Calculated properties

We ran r2SCAN+rVV10 on an O atom (in C5MoO5; bonded to C) of the adsorbed product of the step Mo(CO)6 → Mo(CO)5* + CO on (101)-oriented α-cristobalite SiO₂ with a single-silanol surface concentration of 4.9 × 10¹⁴ cm⁻² (coverage 0.61 × 10¹⁴ cm⁻²) (remark: the product may have lower forms) and found that its O–C bond length is 1.15 Å and its z coordinate relative to the highest non-hydrogen atom of the slab without adsorbate is 4.6 Å.